r²SCAN predicts that the F_i–C_Ge center in diamond-cubic Ge (No. 227) (expt. lattice, Q = -1) has a QTAIM charge of a single Ge atom 1.6 Å away from the defect centre of 0.61 e, a QTAIM charge of a single Ge atom 1.7 Å away from the defect centre of 0.56 e, an avg. Bader charge (2 Ge sites, 3.0 Å from defect center) of 0.35 e, an avg. Bader charge (4 Ge sites, 3.2 Å from defect center) of 0.03 e, an avg. Bader charge (2 Ge sites, 3.6 Å from defect center) of 0.10 e and an avg. Bader charge (2 Ge sites, 4.1 Å from defect center) of -0.04 e.